Calculated properties

| compound | symmetry | case | theory | remark | ionization potential [eV] | experimental value |
|---|---|---|---|---|---|---|
| Rb$_2$Se$_3$ (rubidium selenide) | Cmc2$_1$, No. 36 | (110) surface plane, 18.7 Å thick film | PBE+D3 | - | 3.61 | - |
| WMoS2Se2 | Pm | sheet, 3 layers | r2SCAN+D3(BJ) | - | 5.27 | - |
| In2SeS | P-3m1 | sheet, 3 layers | PBE+D3(BJ) | doubtful | 5.84 | - |
| CsInTe$_3$ (cesium indium telluride) | P2$_1$/c, No. 14 | (010) surface plane, 19.9 Å thick film | LDA | - | 4.38 | - |
| rock-salt scandium nitride | Fm$\bar{3}$m, No. 225 | (110) surface plane, 9.5 Å thick film | LDA | - | 3.28 | - |
| WSSe | Cm | sheet, 3 layers | LDA | doubtful | 4.85 | - |
| ZnBi$_2$Se$_4$ (zinc bismuth selenide) | R$\bar{3}$m, No. 166 | ultrathin sheet, 1L nanosheet | LDA+U | - | 5.76 | - |
| Bi$_3$SbS$_2$Te$_4$ | Cm, No. 8 | (010) surface plane, 8.5 Å thick film | LDA | - | 4.83 | - |
| Hg$_3$S$_2$Te | P3m1, No. 156 | (11$\bar{2}$0) surface plane, 8.8 Å thick film | PBE | - | 5.34 | - |
| GaAlNAs | R3m, No. 160 | (11$\bar{2}$0) surface plane, 7.1 Å thick film | PBE+D3 | - | 4.97 | - |
| zinc diphosphide | - | (001)-cut slab, roughly 14 Å in thickness, outermost P sites occupied by Sb | revTPSS | - | 4.41 | - |
| orthorhombic lanthanum tantalate | - | (010) surface plane, 7.5 Å thick film | PBE | - | 6.33 | - |
| moganite (silica) | - | (001) surface plane, 10.3 Å thick film | PBEsol | - | 6.73 | SiO2 (amorphous): ionisation energy = 9.4 eV |
| RbLaO$_2$ (rubidium lanthanum oxide) | R$\bar{3}$m, No. 166 | (11$\bar{2}$0) surface plane, 7.5 Å thick film | AM05 | - | 2.82 | - |
| 3C-silicon carbide | - | (110) surface plane, H-terminated 6.2 Å slab | HSE06@PBE | - | 5.77 | - |
| 1T-SnSSe | - | ultrathin sheet, 1L nanosheet | HSE06@PBE | doubtful | 6.77 | - |
| zinc-blende gallium nitride | F$\bar{4}$3m, No. 216 | (110) surface plane, 9.6 Å thick film | PBE | - | 5.76 | GaN (P63mc): ionisation energy = 7.5 eV (p-type; sum of electron affinity and band gap) |
| CsGaS$_2$-mC16 | - | (001) surface plane, 5.5 Å thick film | HSE06 | - | 5.67 | - |
| Al2SeS | P-3m1 | sheet, 1 layer | HSE06@PBE | doubtful | 6.52 | - |
| SnGe$_3$S$_2$Se$_2$ | Pm, No. 6 | ultrathin sheet, number of layers: 2 | rVV10 | doubtful | 5.00 | - |
| chalcopyrite magnesium silicon nitride | - | (110) surface plane, 4.9 Å thick film | PBEsol | - | 5.06 | - |
| Sb4Se3Te3 | Cm | sheet, 2 layers | r2SCAN+rVV10 | doubtful | 5.30 | - |
| Li5AlO4 | Pmmn | (010) surface, 12.8 Å film | PBE0@PBE | - | 6.51 | - |
| ordered Cd$_{0.5}$Zn$_{0.5}$S | R3m, No. 160 | (11$\bar{2}$0) surface plane, 5.9 Å thick film | PBEsol | - | 5.93 | - |
| MgCdZn$_2$S$_4$ (magnesium cadmium zinc sulfide) | P3m1, No. 156 | (11$\bar{2}$0) surface plane, 3.9 Å thick film | PBEsol | - | 6.32 | - |
| Al5PAs3Sb | R3m | (11-20) surface, 4.0 Å film | revTPSS | - | 5.70 | - |
| TiAsCl | - | ultrathin sheet | RPBE | doubtful | 4.89 | - |
| ordered Mg$_{0.5}$Cd$_{0.5}$Te | P3m1, No. 156 | (11$\bar{2}$0) surface plane, 4.6 Å thick film | WC | - | 5.75 | - |
| carbon | Fd$\bar{3}$m, No. 227 | (110) surface plane, H-terminated 11.4 Å slab | PBE | - | 3.06 | - |
| germanium carbide | P6$_3$/mmc, No. 194 | ultrathin sheet, number of layers: 4 | rev-vdW-DF2 | - | 5.14 | - |
| PbCaH$_4$ (lead calcium hydride) | Pmn2$_1$, No. 31 | (100) surface plane, 5.4 Å thick film | PBEsol | - | 3.43 | - |
| In$_4$GaAlN$_6$ (indium gallium aluminum nitride) | Cm, No. 8 | (010) surface plane, 5.1 Å thick film | PBEsol | - | 4.92 | - |